Calculated properties

vdW-DF-C09 run on hexagonal Cu2Bi2Al2S3Cl8 (space group #176), 2D form, 2-layer stack finished: hole effective mass (harmonic mean over directions) = 0.311 m0
PBE run on monoclinic Sc2AlInSi4O14 (space group #5) finished: hole effective mass (harmonic mean over directions) = 2.646 m0
PBEsol run on rhombohedral Ga2Al3AsSb4 (space group #160) (remark: doubtful: the gap is so narrow that the bands may be inverted) finished: hole effective mass (harmonic mean over directions) = 0.103 m0
PBE+D3+U run on tetragonal ZnLa2O4 (space group #139) (remark: doubtful) finished: hole effective mass (harmonic mean over directions) = 0.838 m0
PBEsol run on tetragonal Bi2Cl5F (space group #139) finished: hole effective mass (harmonic mean over directions) = 0.110 m0, G_Hill = 15.78 GPa, Young's modulus E in the Hill approximation = 41.82 GPa, highest zone-center phonon frequency of the computed cell = 361.0 1/cm, Poisson's ratio from the Hill-averaged bulk and shear moduli = 0.325
LDA run on orthorhombic indium oxybromide (InOBr) (space group #59), 2D form, 2-layer stack (remark: doubtful) finished: hole effective mass (harmonic mean over directions) = 1.269 m0
LDA run on tetragonal Sr2HfZrO6 (space group #87) (remark: doubtful) finished: hole effective mass (harmonic mean over directions) = 2.381 m0
LDA run on monoclinic ordered MoS1.5Te0.5 (space group #8) finished: hole effective mass (harmonic mean over directions) = 0.999 m0
PBEsol run on trigonal CdPb2Cl6 (space group #162) finished: hole effective mass (harmonic mean over directions) = 0.727 m0, G_Hill = 10.99 GPa, Young's modulus E in the Hill approximation = 30.09 GPa, second-order elastic constant C11 = 52.88 GPa, second-order elastic constant C12 = 33.96 GPa, second-order elastic constant C13 = 32.96 GPa
r2SCAN run on Al5P3Sb2 (space group I-4m2) finished: hole effective mass (harmonic mean over directions) = 0.286 m0
r2SCAN run on monoclinic Mg2Zn3Cd3O8 (space group #6) finished: hole effective mass (harmonic mean over directions) = 0.597 m0, mixing energy relative to MgZn3O4 and MgCd3O4 in the Pm structure = 18.07 meV atom⁻¹
WC run on tetragonal K4I2BrCl (space group #139) finished: hole effective mass (harmonic mean over directions) = 0.685 m0